Q: What does DFT-r2SCAN give for ZrO2 (polar orthorhombic, No. 29) doped with La and Nb on 3.12% and 3.12% of the cation sites respectively (stress-free, one quasi-random Zr30LaNbO64 cell, uniform polarization reversal through the tetragonal structure) (remark: the same calculation in r2SCAN+rVV10 missed its lab check; real films switch at far lower fields)?
A: The theoretical intrinsic coercivity from the steepest slope of the polarization-reversal path, forward is 8.9 MV/cm and the intrinsic coercive field from the maximum slope of the switching path, backward is 8.8 MV/cm.

Q: What does DFT (LDA) give for polar orthorhombic (Pca21) Hf0.5Zr0.5O2 with Mg on 3.12% of the cation sites and compensating vacancies on 1.56% of the O sites ((111) film at 0% biaxial strain, one quasi-random Zr16Hf15MgO63 cell, uniform polarization reversal with the polar and spacer layers swapping roles) (remark: the same calculation in r2SCAN+rVV10 missed its lab check; real films switch at far lower fields)?
A: The theoretical intrinsic coercivity from the steepest slope of the polarization-reversal path, forward is 10.9 MV/cm and the intrinsic coercive field from the maximum slope of the switching path, backward is 10.1 MV/cm.

Task: estimate the DFT-PBEsol result for wurtzite GaN doped with 33.3% In on the cation sites ((0001) film at +1% biaxial strain, one quasi-random Ga32In16N48 cell, uniform polarization reversal through the layered hexagonal structure) (remark: the same calculation in r2SCAN+rVV10 missed its lab check; real films switch at far lower fields).
Answer: theoretical intrinsic coercivity from the steepest slope of the polarization-reversal path, forward 35.8 MV/cm and intrinsic coercive field from the maximum slope of the switching path, backward 36.5 MV/cm

Task: estimate the r²SCAN+rVV10 result for wurtzite GaN doped with 16.7% Lu on the cation sites ((0001) film at +1% biaxial strain, one quasi-random Ga40Lu8N48 cell, uniform polarization reversal through the layered hexagonal structure) (remark: this method missed its lab check; real films switch at far lower fields).
Answer: theoretical intrinsic coercivity from the steepest slope of the polarization-reversal path, forward 33.3 MV/cm and intrinsic coercive field from the maximum slope of the switching path, backward 33.6 MV/cm